CoCrV4 (110) in P4/mmm, 8.2 Å thick film by r²SCAN -> mean nearest-neighbor separation 2.412 angstrom, extent of the slab's atomic coordinates along the surface normal 6.090 angstrom, minimum nearest-neighbour distance 2.294 angstrom
HS2V in R3m by MACE-MPA-0+D3(BJ) (machine-learned potential) -> volume per atom 13.9 A^3/atom
theta-Al2O3, P at the O position (P_O) (site 1 of 3), 1/36 substitution by r²SCAN (remark: doubtful: the cell isn't fully relaxed) -> net spin magnetisation per cell 1 Bohr magnetons, largest atomic spin magnetic moment 0.377 Bohr magnetons
Te8V9 in P1 by LDA (remark: doubtful: it includes the strain energy of another functional's geometry) -> formation enthalpy -0.31 eV/atom
AuMgY4Zn2 in R-3m, neutral Y on the Mg site (Y_Mg), 32-site supercell by PBEsol -> density of states within about 0.4 eV of the Fermi energy 0.904 states/eV per atom
Ir3Zn in Imm2, (100) surface, 4.1 Å film by PBEsol -> calculated band gap Eg 0.00 eV
F2KO2P in Pnma by r²SCAN -> formation enthalpy -2.70 eV/atom
Cs4KCuO2Se in P4/mmm, I substituting for Se, 1 in 4 by r²SCAN (remark: doubtful: the moment doesn't fit the electron count, so bands are partly filled on this k-mesh) -> net spin magnetisation per cell 0.750 Bohr magnetons, largest atomic spin magnetic moment 0.009 Bohr magnetons